Simulation summary

SevenNet-0 (machine-learned potential) run on Fe2Co2Ni (space group C2/m), at 2.5 GPa finished: atomic volume = 10.8 Å^3/atom